Simulation summary

r²SCAN gives Cd2FeTi2 (space group #139) a formation energy of -0.1 eV/atom.